CH<sub>3</sub>OH adsorbed on the Mo(321) surface precovered with 7.2 × 10^14 Cl atoms/cm², 1.11 nm² cell
functional: rev-vdW-DF2
remark: this method missed its lab check on clean surfaces
chemisorption or physisorption energy (negative if bound): -0.97 eV
change in adsorption energy relative to the clean surface (positive = weaker binding): 0.07 eV

O<sub>3</sub> on the (111) face of iridium precovered by N,N′-dimethylacetamidinate at 2.5 per nm², 1.61 nm² cell, Me-amd: N,N'-dimethylacetamidinate
functional: optB88-vdW//rev-vdW-DF2
remark: the same calculation in rev-vdW-DF2 missed its lab check on clean surfaces; includes a transfer of charge that depends on the cell, and is probably overstated; an adsorbed state may be short-lived; only a state on top of the layer, and a chemisorbed one may have been missed; it may split as it lands
chemisorption or physisorption energy (negative if bound): -1.33 eV

N<sub>2</sub>O on Ru(0001) with 4.9 preadsorbed C<sub>2</sub>H<sub>5</sub> per nm², 1.02 nm² cell
functional: rev-vdW-DF2
remark: this method missed its lab check on clean surfaces; the layer has a lower arrangement that the search missed; the search may have missed a lower arrangement of the layer
chemisorption or physisorption energy (negative if bound): -1.25 eV